Calculated properties

When a single bismuth adatom at an A-type step, with its square microfacet, on Ag(111) is calculated with r²SCAN+rVV10 (remark: this method missed its lab check on metal adatoms), the adsorption energy at the step's foot, from the free atom (negative if bound) is -3.335 eV.
We ran DFT-PBEsol on a single Ru adatom at a type-A step edge (square microfacet) of Ru(0001) with every third edge atom replaced by Ni (remark: the same calculation in r2SCAN+rVV10 missed its lab check on metal adatoms; functionals disagree on its spin; the added element's arrangement is assumed) and found that its adsorption energy at the step's foot, from the free atom (negative if bound) is -7.362 eV.
We ran r²SCAN+rVV10 on a single Nb adatom at a close-packed step of Ir(100) (remark: this method missed its lab check on metal adatoms) and found that its adsorption energy at the step's foot, from the free atom (negative if bound) is -8.676 eV.
When a single Zn adatom at a close-packed step of Au(100) is calculated with r²SCAN+rVV10 (remark: this method missed its lab check on metal adatoms), the adsorption energy at the step's foot, from the free atom (negative if bound) is -2.209 eV.